DFT results

With HSE06 ΔSCF on r2SCAN+rVV10 geometries, we obtain for a surface Mg atom (bonded to 5 O; 2.2 Å below the adsorbate-free surface's top heavy atom) beside the adsorbed product of the step Si2Cl6 → SiCl3* + SiCl3* (SiCl3 = trichlorosilyl) on bare MgO(100) (coverage 0.71 per nm²) (remark: its lab check passed, but had no case like this; the product may have lower forms) an E_B(Mg 2p3/2) − E_B(substrate Mg 2p3/2) of 0.51 eV.